DFT results

crystal & system & theory & remark & result \\
\hline
TiN(111), with a full layer of NH in the places of the next N & reaction N-H* + MoO2Cl2 → N-MoO2Cl* + HCl (first ligand exchange), lateral cell area of 0.93 nm² & RPBE//r2SCAN+rVV10 & not checked against measurements; other bonds change too & reaction energy to the adsorbed product state, referenced to the separated reactants, before desorption 0.14 eV \\
the reaction HCOOH* + O* → HCOO* + OH* on Mo(321) & - & RPBE//rev-vdW-DF2 & not checked against measurements & ΔE of reaction with adsorbates at infinite separation -0.82 eV \\
Si$_{2}$H$_{6}$(a) → SiH$_{3}$SiH$_{2}$(a) + H(a) on the Ru(0001) surface with a preadsorbed silicon density of 11.8 atoms/nm² & lateral cell area: 1.02 nm² & r2SCAN+rVV10//rev-vdW-DF2 & not checked against measurements; the surface itself rearranges; the layer rearranges into a lower form than its reference; the layer has a lower arrangement that the search missed & ΔE of reaction with adsorbates at infinite separation -1.85 eV \\
amorphous SiO$_{2}$ with 4.1 OH/nm² & reaction [C5H9O2]* + MoCl5 → Cl* + [C5H9O2]MoCl4 at a full inhibitor layer of pivalic acid (bound by tBuCOOH + OH* → C5H9O2* + H2O; 2.8 per nm²), less one molecule per cell,, slab cell with a surface area of 1.45 nm² & optB88-vdW//r2SCAN+rVV10 & not checked against measurements; one patch of a glass that a learned potential made; the slab has a lower form & ΔE$_{rxn}$ (separated reactants → adsorbed products) -0.50 eV; overall reaction energy, separated reactants to separated products 0.14 eV \\
silicon-rich hydrogenated amorphous silicon nitride (SiN:H) with 13% H (modelled as Si52N56H16) & reaction Si-N + H2 → Si-H + H-N of one molecule with one Si-N bond, at one 1.71 Å bond picked as typical, with the attacked Si bonded to 4 N, and the leaving N to 3 Si at angles of 105° and 117° to the bond & r2SCAN on r2SCAN+rVV10 geometries & the same calculation in r2SCAN+rVV10 missed its lab check on reaction energies; the glass is a bond-switching model; the attacked bond doesn't fully break & overall reaction energy from the free gas molecule and guest-free glass to the product (negative if downhill) 1.23 eV \\
*CH$_{2}$CC → *CHCC + *H on Mo$_{5}$Si$_{3}$(110) (Si-terminated) & - & RPBE//rev-vdW-DF2 & not checked against measurements & ΔE of reaction with adsorbates at infinite separation 0.08 eV \\
amorphous WO3 with 4.1 OH per nm² (a model of tungsten's native oxide) & reaction aniline → C6H7N(H)* (in which the surface's O-H bond parts, with what it took from the surface in brackets), 1.46 nm² cell & ωB97M-V//r2SCAN+rVV10 & not checked against measurements; one patch of a glass that a learned potential made & ΔE$_{rxn}$ (separated reactants → adsorbed products) -1.31 eV \\
amorphous HfO$_{2}$ with 6.7 OH/nm² & reaction O-H* + MoCl5 → O-MoCl4* + HCl at a full inhibitor layer of aniline (bound by aniline + OH* → C6H6N* + H2O; 4.2 per nm²), less one molecule per cell,, slab cell with a surface area of 1.19 nm² & rev-vdW-DF2//r2SCAN+rVV10 & not checked against measurements; its electronic state is in doubt; one patch of a glass that a learned potential made; other bonds change too & ΔE$_{rxn}$ (separated reactants → adsorbed products) -0.84 eV \\
reaction CpH* → (Cp)* + H* on Rh(111) precovered with 7.9 CO per nm² & lateral cell area: 1.01 nm² & RPBE//rev-vdW-DF2 & not checked against measurements & ΔE of reaction with adsorbates at infinite separation -0.38 eV \\
the reaction PF2* → PF* + F* on Si-terminated Mo3Si(110) & - & r2SCAN+rVV10//rev-vdW-DF2 & not checked against measurements & ΔE of reaction with adsorbates at infinite separation -0.57 eV \\
surface reaction Si$_{3}$H$_{8}$_ads → SiH$_{3}$SiH$_{2}$SiH$_{2}$_ads + H_ads on C54-type TiSi$_{2}$(131) terminated by both Si and Ti atoms (axis convention a < b < c) & - & r2SCAN+rVV10//rev-vdW-DF2 & not checked against measurements; a bond is so stretched that an adsorbate may be little more than its pieces & ΔE of reaction with adsorbates at infinite separation -0.50 eV \\
O-transfer step from adsorbed COOH to the Pt(111) surface, COOH* → COH* + O* & - & r2SCAN+rVV10//rev-vdW-DF2 & not checked against measurements & ΔE of reaction with adsorbates at infinite separation 0.44 eV \\
splitting of chemisorbed AlHI into adsorbed AlH and an iodine adatom on Al-terminated θ-CuAl$_{2}$(001) & - & r2SCAN+rVV10//rev-vdW-DF2 & this method puts whole depositions too far uphill & ΔE of reaction with adsorbates at infinite separation -0.11 eV \\
Ir(acac)2* → Ir(acac)* + acac* on Ir(111) & acac: acetylacetonate & optB88-vdW//rev-vdW-DF2 & this method puts whole depositions too far uphill & ΔE of reaction with adsorbates at infinite separation 0.03 eV \\
amorphous-phase Al$_{2}$O$_{3}$ & reaction Al-O + HCl → Al-Cl + H-O of one molecule with one Al-O bond, one typical bond, r = 1.77 Å, θ(Al–O–Al) = 130°/134° to it, nearest neighbors of attacked Al: 5 O, of leaving O: 3 Al & r2SCAN+rVV10 & this method missed its lab check on reaction energies; a learned potential made the glass; other bonds change too; the search is unsure in glasses with a metal; the molecule falls apart with no barrier; the attacked bond doesn't fully break; counted from a lower form of the glass & overall reaction energy from the free gas molecule and guest-free glass to the product (negative if downhill) 2.12 eV \\
amorphous TiO2 with 4.1 OH per nm² & reaction O-H* + HfI4 → O-HfI3* + HI, 1.46 nm² cell & HSE06-D3(BJ)//r2SCAN+rVV10 & not checked against measurements; one patch of a glass that a learned potential made & ΔE$_{rxn}$ (separated reactants → adsorbed products) -2.27 eV; overall reaction energy, separated reactants to separated products -1.63 eV; E$_{des}$ of the gaseous product 0.64 eV \\
the reaction MoO2(NH)Cl* → MoO2(NH)* + Cl* on Mo/N-terminated β-Mo2N(001) & - & r2SCAN+rVV10//rev-vdW-DF2 & this method puts whole depositions too far uphill; the program warned about an electronic state & ΔE of reaction with adsorbates at infinite separation 0.19 eV \\
2×1-reconstructed Si(001), otherwise H-terminated & reaction GeH3* → GeH* + H2(g) (elimination from an adsorbed fragment; the group's H leaves with one of its own H atoms) at the two atoms of one dimer (Si-GeH3 and Si-H), lateral cell area of 2.36 nm² & ωB97M-V//r2SCAN+rVV10 & not checked against measurements; the surface rearranged as it relaxed & net reaction energy to the desorbed, separated products 1.48 eV; ΔE$_{r}$ to the adsorbed product state, prior to desorption 1.35 eV; desorption energy of the gas-phase product 0.14 eV \\
elementary step CH$_{3}$C(CH)NCHCHN* → CH$_{3}$C(C)NCHCHN* + H* at the Al/Ni-terminated (110) surface of NiAl & - & rev-vdW-DF2 & not checked against measurements & ΔE of reaction with adsorbates at infinite separation 0.23 eV \\
otherwise clean Si$_{0.5}$Ge$_{0.5}$(001)-(2×1) strained to the Si lattice constant (−2.0%) & reaction PH* → P* + H* (decomposition of an adsorbed fragment; the group's H moves to a surface Si atom that is two bonds from its site) bridging the two atoms of one dimer (Si and Si), lateral cell area of 2.36 nm² & rev-vdW-DF2//r2SCAN+rVV10 & not checked against measurements; one random arrangement of the alloy; the path was followed in a higher electronic state & reaction energy (ΔE$_{rxn}$) 0.07 eV \\
the reaction SiH2Cl* → SiH2* + Cl* on Si-terminated NbSi2(10-12) & - & r2SCAN+rVV10//rev-vdW-DF2 & not checked against measurements & ΔE of reaction with adsorbates at infinite separation -0.55 eV \\
W(110) with 3.5 Cl per nm² on its terrace & etch step *WOCl3 + *Cl → WOCl4(g) (the W is an adatom, and takes Cl from the terrace), 1.13 nm² cell & RPBE//r2SCAN+rVV10 & not checked against measurements; the initial surface has a lower form & energy change of reaction through to fully separated products 2.98 eV \\
SiHI* → SiH* + I* on the Si-terminated (10-11) surface of hexagonal MoSi$_{2}$ & - & r2SCAN+rVV10//rev-vdW-DF2 & not checked against measurements; the surface itself rearranges & ΔE of reaction with adsorbates at infinite separation -0.71 eV \\
amorphous Si$_{3}$N$_{4}$ with 4.3×10¹⁴ cm⁻² NH$_{2}$ and 4.3×10¹⁴ cm⁻² NH & reaction N-H* + AlHMe2 → N-AlMe2* + H2 (AlHMe2 = hydridodimethylaluminium), slab cell with a surface area of 1.16 nm² & rev-vdW-DF2//r2SCAN+rVV10 & not checked against measurements; its edge-sharing tetrahedra may be unusually reactive; one patch of a glass that a learned potential made; the gaseous product is hardly bound there; the slab has a lower form & ΔE$_{rxn}$ (separated reactants → adsorbed products) -1.12 eV \\
elementary step IrH* → Ir* + H* on the Si-terminated (011) facet of IrSi (indexed in the cell with b < a < c) & - & rev-vdW-DF2 & this method puts whole depositions too far uphill & ΔE of reaction with adsorbates at infinite separation 0.23 eV \\
reaction Zn(iPr-amd)* → Zn* + iPr-amd* on Cu(111) & iPr-amd: N,N'-diisopropylacetamidinate & optB88-vdW//rev-vdW-DF2 & this method puts whole depositions too far uphill & ΔE of reaction with adsorbates at infinite separation 0.39 eV \\
hydrogenated a-SiC containing 42 atom % H (Si$_{40}$C$_{44}$H$_{60}$ supercell) & reaction Si-Si + HCl → Si-Cl + H-Si of one molecule with one Si-Si bond, breaking one 2.4 Å bond picked to give a low-energy transition state, where the target Si bonds to 3 C and 1 Si and the outgoing Si to 3 C and 1 Si, making angles of 96°, 101° and 118° with the bond being broken & rev-vdW-DF2 on r2SCAN+rVV10 geometries & the same calculation in r2SCAN+rVV10 missed its lab check on reaction energies; the glass is a bond-switching model; other bonds change too & overall reaction energy from the free gas molecule and guest-free glass to the product (negative if downhill) -0.25 eV \\
the reaction (CH3)2NNH2* → CH3N(CH3)NH* + H* on Hf/N-terminated HfN(100) & - & r2SCAN+rVV10//rev-vdW-DF2 & not checked against measurements; the program warned about an electronic state & ΔE of reaction with adsorbates at infinite separation -1.16 eV \\
reaction Sc(N(CH3)2)2* → Sc(N(CH3)2)* + N(CH3)2* on Al/Sc-terminated Al3Sc(111) & - & RPBE//rev-vdW-DF2 & this method puts whole depositions too far uphill & ΔE of reaction with adsorbates at infinite separation 0.64 eV \\
the reaction Al(N(CH3)2)Cl2* → AlCl2* + N(CH3)2* on Al-terminated γ-TiAl(110) & - & r2SCAN+rVV10//rev-vdW-DF2 & this method puts whole depositions too far uphill; the slab's lower magnetic state isn't used & ΔE of reaction with adsorbates at infinite separation 0.47 eV \\
GaN(10-10), with one NH2 on each top Ga and one H on each top N & reaction N-H* + N-GaMe2* → (N)2GaMe* + CH4 (later ligand exchange; following N-H* + GaMe3 → N-GaMe2* + CH4; the grafted Ga is bonded to one N and one NH2 of the surface), 0.99 nm² cell & HSE06-D3(BJ)//r2SCAN+rVV10 & not checked against measurements; other bonds change too & net reaction energy to the desorbed, separated products 0.77 eV; ΔE$_{r}$ to the adsorbed product state, prior to desorption 0.59 eV; desorption energy of the gas-phase product 0.18 eV \\
reaction SiN(CH3)2* + H* → HN(CH3)2* + Si* on Ru/Si-terminated CsCl-type RuSi(110) & - & optB88-vdW//rev-vdW-DF2 & not checked against measurements & ΔE of reaction with adsorbates at infinite separation 0.49 eV \\